First-principles data

Formula & Symmetry & Case & Functional & Result \\
\hline
AuSn(110) slab & P4/mmm, no. 123 & film thickness 19.5 Å & WC & density of states within about 0.2 eV of the Fermi level 0.412 states/eV per atom \\
VSnSe$_{4}$ & C2/m, no. 12 & - & r²SCAN+D3(BJ) & lattice constant a 13.67 Å; lattice constant b 3.634 Å; lattice constant c 12.76 Å; density 5.784 g/cm³; mean distance to the nearest neighbour 2.559 Å; β of the conventional cell 118.4 ° \\
ZrNbSb & Fmmm & - & r²SCAN+SOC & volume 21 Å³ per atom \\
SrMgAu2Ge2 & C2/m & In substituting for Au, 1 in 8 & DFT (r2SCAN) & lattice constant a 7.643 Å; lattice constant b 4.442 Å; lattice constant c 7.715 Å; mean distance from the doped site to its 7 nearest neighbours 2.909 Å; change in volume per atom 3.034 % \\